We ran PET-OMat-S (machine-learned potential) on AlHgZnBaGe (C2) and found that its energy of mixing from BaZn2AlGe and BaHg2AlGe in the Imm2 structure is -24.40 meV/atom. When Al2HgZn3Ba2Ge2 (C2) is calculated with SG4 (remark: doubtful: it includes the strain energy of another functional's geometry), the energy of mixing from BaZn2AlGe and BaHg2AlGe in the Imm2 structure is -13.09 meV/atom. When Al2Hg3ZnBa2Ge2 (C2) is calculated with BLYP (remark: doubtful: it includes the strain energy of another functional's geometry), the energy of mixing from BaZn2AlGe and BaHg2AlGe in the Imm2 structure is -17.17 meV/atom.